{"formula": "WMoSi₄", "case": "(010) slab, ~8 Å thick ({001} of the parent tetragonal lattice), outermost Si replaced by Ge", "xc": "GGA-PBE", "remark": "doubtful", "electronic density of states near the Fermi level (within about 0.2 eV) [states/eV per atom]": 0.587}
{"formula": "CoSn₂", "sg": "I4/mcm, #140", "xc": "GGA-PBE", "electronic density of states near the Fermi level (within about 0.2 eV) [states/eV per atom]": 0.490}
{"formula": "ZrTiSi₄", "sg": "F222, #22", "xc": "LDA", "electronic density of states near the Fermi level (within about 0.2 eV) [states/eV per atom]": 0.349}
{"formula": "MnFePdNi (1 1 0)", "sg": "P4mm, #99", "case": "film thickness 3.8 Å", "xc": "PW91", "electronic density of states near the Fermi level (within about 0.2 eV) [states/eV per atom]": 0.863, "spin polarisation in the vicinity of the Fermi level [%]": -52.62, "largest atomic spin magnetic moment [μ_B]": 4.131}
{"formula": "IrAgSi₂ (1 0 0)", "sg": "Pmn2₁, #31", "case": "film thickness 7.1 Å", "xc": "rev-vdW-DF2", "electronic density of states near the Fermi level (within about 0.2 eV) [states/eV per atom]": 0.258}
{"formula": "CoFe", "sg": "P-6m2, #187", "xc": "GGA-PBEsol", "remark": "doubtful", "electronic density of states near the Fermi level (within about 0.2 eV) [states/eV per atom]": 1.807, "⟨v_F⟩ [10⁵ m/s]": 2.423}
{"formula": "L12 MnNi₃", "xc": "GGA-PBEsol", "electronic density of states near the Fermi level (within about 0.2 eV) [states/eV per atom]": 1.075, "⟨v_F⟩ [10⁵ m/s]": 2.520, "spin polarisation in the vicinity of the Fermi level [%]": 6.88, "largest atomic spin magnetic moment [μ_B]": 3.156, "observed": "ordered moment = 3.2 μB (for Mn, ordered alloy)"}
{"formula": "Ti₂PtNiSi₂ (0 1 0)", "sg": "P2₁/m, #11", "case": "film thickness 7.4 Å", "xc": "GGA-PBE", "electronic density of states near the Fermi level (within about 0.2 eV) [states/eV per atom]": 0.835}
{"formula": "IrV", "case": "(110) film, about 8 Å thick", "xc": "r²SCAN", "electronic density of states near the Fermi level (within about 0.2 eV) [states/eV per atom]": 1.247}
{"formula": "AgAl (11-20)", "sg": "R-3m, #166", "case": "film thickness 10.4 Å", "xc": "r2SCAN+SOC", "electronic density of states near the Fermi level (within about 0.2 eV) [states/eV per atom]": 0.379}
{"formula": "WMo4", "sg": "Fmmm", "xc": "LDA", "electronic density of states near the Fermi level (within about 0.2 eV) [states/eV per atom]": 0.598}
{"formula": "Ag₃Sn", "case": "(100) slab, t ≈ 7 Å, outermost Ag atoms replaced with Au", "xc": "GGA-PBEsol", "remark": "doubtful", "electronic density of states near the Fermi level (within about 0.2 eV) [states/eV per atom]": 0.373}
{"formula": "CoNi2Al3", "sg": "P-3m1", "case": "(10-10) surface, 10.5 Å film", "xc": "LDA", "electronic density of states near the Fermi level (within about 0.2 eV) [states/eV per atom]": 0.652}
{"formula": "gamma-TiCu", "sg": "P4/nmm", "case": "(101) surface, 8.3 Å film", "xc": "BLYP", "electronic density of states near the Fermi level (within about 0.2 eV) [states/eV per atom]": 1.077}
{"formula": "NbMn", "case": "(010) slab, approx. thickness: 11 Å, orientation: {110} (parent cubic basis), substitution: Fe for outermost Mn", "xc": "RPBE", "electronic density of states near the Fermi level (within about 0.2 eV) [states/eV per atom]": 1.015, "spin polarisation in the vicinity of the Fermi level [%]": 14.65, "largest atomic spin magnetic moment [μ_B]": 1.966}
{"formula": "TaN", "case": "(11-20) film, about 7 Å thick", "xc": "r²SCAN", "electronic density of states near the Fermi level (within about 0.2 eV) [states/eV per atom]": 0.496}